Calculated properties

crystal; space group; system; method; remark; result
LuAg₄; I4/m, no. 87; (101) surface plane, 10.5 Å thick; r²SCAN+SOC; -; work function 4.24 eV
Ru3CuAl2; P-3m1; (10-10) surface, 14.5 Å film; HSE12s; -; work function 4.83 eV
Cu₂GeSSe₂; Cmc2₁, no. 36; (100) surface plane, 11.5 Å thick; BLYP; doubtful: it includes the strain energy of another functional's geometry; surface energy 0.10 J/m²
AlB2-type CrB₂; -; (11-20) surface plane, 4.4 Å thick; r²SCAN+rVV10; doubtful: it includes the strain energy of another functional's geometry; surface energy 3.18 J/m²
Mn₄AlGe; Pmc2₁, no. 26; Sn(Al) defect, substitution level 1/4; r2SCAN; doubtful: the result may have an error that comes from the set-up or the analysis; mean distance from the doped site to its 12 nearest neighbours 2.802 Å
Co₃AlSi₅; P-1, no. 2; Si(Co)⁰ defect (next to 1 Al and 7 Si), 36 atoms per supercell, pure elements as reference; r2SCAN; -; formation energy 1.25 eV
Pd₄Ag₃AuZn₂; Amm2, no. 38; -; PBEsol; -; volume 15.0 Å³ per atom
Cd₄HgSeTe₄; Imm2, no. 44; (100) surface plane, 4.5 Å thick; PBEsol; -; calculated band gap 1.80 eV
SrPtTeO₆; P312, no. 149; (11-20) surface plane, 7.9 Å thick; PBEsol; -; surface energy 1.51 J/m²
CrMoCN; P3m1, no. 156; (11-20) surface plane, 4.2 Å thick; PBEsol; -; surface energy 2.92 J/m²
BaSiF₆; R-3m, no. 166; (11-20) surface plane, 14.4 Å thick; rMS-RPBEl; -; ionization energy 8.67 eV
ordered HfTe₀.₅Se₀.₅; Pc, no. 7; -; mBEEF; -; energy of mixing from HfSe and HfTe in the I41md structure 59.66 meV/atom
Fe3Ir8; C2/m; (100) surface, 8.1 Å film; PBEsol+SOC; -; magnetic moment 0.71 μB per atom
RbKAuP; Ama2, no. 40; -; r2SCAN; -; "lattice constant a 6.319 Å; lattice constant b 7.501 Å; lattice constant c 10.04 Å"
PdNiCuIn₂; P3m1, no. 156; -; PBEsol; -; density of states within about 0.4 eV of the Fermi level 0.509 states/eV per atom
ZrV₂SnSe₈; C2, no. 5; atomically thin sheet, 1 monolayer; PBEsol+DMFT; -; "largest lasting moment of a d shell in the paramagnet 1.195 μB; largest instantaneous moment of a d shell 2.048 μB; mass enhancement of the quasiparticles 1.802"
Ag₇Al; I4/mmm, no. 139; (100) surface plane, 10.1 Å thick; r2SCAN; -; "mean distance to the nearest neighbour 2.800 Å; distance between the film's outermost nuclei 8.220 Å; shortest distance between two atoms 2.746 Å"
L12 TiPt₃; -; Fe(Ti) defect, substitution level 1/8; HSE06; doubtful; density of states within about 0.4 eV of the Fermi level 0.270 states/eV per atom
Ba₂SrSnO; P4/mmm, no. 123; -; AM05; doubtful: the cell and its end members may not have kept one structure; energy of mixing from Ba3SnO and Sr3SnO in the Pm-3m structure 19.05 meV/atom
Tl₆SBr₄; P4/mnc, no. 128; Pb(Tl) defect (site 1 of 2), substitution level 1/24; HSE06; -; "calculated widest gap near the Fermi level 2.127 eV; largest spin moment on one atom 0.070 μB"
HfVGa; -; slab model of the (100) surface, ~9 Å thick, indexed on the ordered crystal's axes; HSE06; -; density of states within about 0.2 eV of the Fermi level 0.671 states/eV per atom
TiRh₂Co; C2/m, no. 12; -; LDA; -; "density of states within about 0.4 eV of the Fermi level 1.115 states/eV per atom; largest spin moment on one atom 0.000 μB"
Mg₃WO₆; P2₁/c, no. 14; (010) surface plane, 10.6 Å thick; HSE06; -; calculated band gap 4.36 eV
Sc₂Ni₂Zn; -; slab model of the (010) surface, ~8 Å thick, indexed on the ordered crystal's axes; HISS; -; calculated band gap 0.00 eV
Fe₂Ir; Cmcm, no. 63; -; PBEsol; "not the ground state; doubtful"; lowest optical phonon at the zone centre (negative if imaginary) 109.5 cm⁻¹
HgZn₂Se₃; Cc, no. 9; (010) surface plane, 6.2 Å thick; PBEsol; -; electron affinity 4.13 eV
LaAg2Al3; P6/mmm; neutral Al interstitial, 36-atom cell, from the pure elements; BLYP; doubtful: it includes the strain energy of another functional's geometry; formation energy 2.18 eV
hcp Ag; P63/mmc; Li substituting for Ag, 1 in 36; MACE-MPA-0 (machine-learned potential); -; substitution energy -0.58 eV
Sc₂Cu₂Sn; Cmmm, no. 65; (110) surface plane, 11.8 Å thick; r2SCAN; -; surface energy 1.55 J/m²
Fe₂Al₃; I4/mmm, no. 139; (001) surface plane, 14.2 Å thick; MACE-MPA-0 (machine-learned potential); -; surface energy 1.14 J/m²
NiIn₂; Fddd, no. 70; (010) surface plane, 4.7 Å thick; r2SCAN; doubtful: the k-mesh, or the interpolation on it, may be too coarse; work function 4.20 eV
Hf₂NiP; P2₁/m, no. 11; (010) surface plane, 5.3 Å thick; r2SCAN; -; density of states within about 0.2 eV of the Fermi level 0.994 states/eV per atom